Simulation summary

formula  symmetry  method  result
BeV2O6  C2  r2SCAN+U  theoretical density 2.74 g cm⁻³; E_compound − E_competing phases 0 meV per atom
trifluoramine oxide  R3m  HSE06  calculated lowest direct bandgap 7.90 eV
SrGa2As2O  P63mc  r2SCANh  calculated electronic band gap 2.0 eV
LiBeSb  P63mc  r2SCAN  E_form -0.3 eV/atom